First-principles data

MgCd$_5$S$_2$Te$_4$ in P3m1, no. 156 / HISS / average volume per atom 31.1 Å³ per atom
In$_3$Al$_4$P$_7$ in R3m, no. 160 / HSE06 hybrid DFT (remark: without LO-TO splitting) / ω$_{max}$(Γ) 475 cm⁻¹
Co$_2$AlGe in P4/mmm, no. 123, with the lattice vectors of Co$_2$AlSi / DFT (PBEsol) / net magnetic moment μ 0.28 μ_B/atom
MgLaPtAu in R3m / DFT (PBEsol) / average volume per atom 21.7 Å³ per atom